{"compound": "V2Ni3Pt3", "space_group": "R-3m", "method": "r²SCAN", "volume [Å³ per atom]": 13.2}
{"compound": "LuPaRh2", "space_group": "P2_1/c", "method": "r²SCAN", "volume [Å³ per atom]": 20.3}